Simulation summary

methyl-functionalized amorphous SiO2 (model of SiOCH) with 2.8 Si-CH3/nm² and 1.4 OH/nm², reaction OH* + PhCOOH → C7H5O2* + H2O (PhCOOH = benzoic acid), 1.45 nm² cell, gas at 10 Pa / transition-state theory on optB88-vdW//r2SCAN+rVV10 (remark: r2SCAN+rVV10 missed its lab check on sticking probabilities; one patch of a glass that a learned potential made; the slab may have a lower form) / log10 of the net rate per site in s⁻¹, ignoring competing reactions (150 °C) -2.8 / log10 of the net rate per site in s⁻¹, ignoring competing reactions (250 °C) -2.5 / log10 of the net rate per site in s⁻¹, ignoring competing reactions (350 °C) -2.4 / log10 of the net rate per site in s⁻¹, ignoring competing reactions (450 °C) -2.2
W (110), bare, reaction HfCp2Me2 → Hf(C5H5)2Me* + Me* (HfCp2Me2 = bis(cyclopentadienyl)dimethylhafnium) at a full inhibitor layer of butanal (bound by butanal → C4H7O* + ½ H2; 4.0 per nm²), less one molecule per cell,, 1.48 nm² cell, gas at 10 Pa / transition-state theory on rev-vdW-DF2//r2SCAN+rVV10 (remark: not checked against measurements; a higher saddle may lie on the way; from a constrained structure, not a true saddle; other bonds change too; the inhibitors move aside, over an unknown barrier; the top may be a constrained point on the way into the layer; with estimated vibrations) / log10 of the net rate per site in s⁻¹, ignoring competing reactions (150 °C) 0.3 / log10 of the net rate per site in s⁻¹, ignoring competing reactions (250 °C) -0.2 / log10 of the net rate per site in s⁻¹, ignoring competing reactions (350 °C) -2.1
bare Cu(111), reaction Ta(NMe2)5 → C10H29N5Ta* + H* (by C-H scission; Ta(NMe2)5 = pentakis(dimethylamido)tantalum) at a full inhibitor layer of butanethiol (bound by BuSH → C4H9S* + ½ H2; 6.1 per nm²), less one molecule per cell,, 1.48 nm² cell, gas at 10 Pa / transition-state theory on r2SCAN+rVV10 (remark: not checked against measurements; a surface atom is drawn up, over an unknown barrier; from a constrained structure, not a true saddle; the final products' energy is unknown; with estimated vibrations) / log10 of the net rate per site in s⁻¹, ignoring competing reactions (150 °C) -37.8 / log10 of the net rate per site in s⁻¹, ignoring competing reactions (250 °C) -30.9 / log10 of the net rate per site in s⁻¹, ignoring competing reactions (350 °C) -26.2
β-Si3N4(0001) with 6.0 OH and 6.0 NH per nm², reaction [C4H12NSi]* + Ru(tmm)(CO)3 → [C4H12NSi]Ru(tmm)(CO)2* + CO (Ru(tmm)(CO)3 = tricarbonyl(trimethylenemethane)ruthenium) at a full inhibitor layer of bis(dimethylamino)dimethylsilane (bound by SiMe2(NMe2)2 + H* → SiC4H12N* + C2H7N; 2.0 per nm²), less one molecule per cell,, 1.50 nm² cell, gas at 10 Pa / transition-state theory on rev-vdW-DF2//r2SCAN+rVV10 (remark: not checked against measurements; an unconfirmed saddle; the slab has a lower form; with estimated vibrations) / log10 of the net rate per site in s⁻¹, ignoring competing reactions (150 °C) -22.4 / log10 of the net rate per site in s⁻¹, ignoring competing reactions (250 °C) -18.3 / log10 of the net rate per site in s⁻¹, ignoring competing reactions (350 °C) -15.6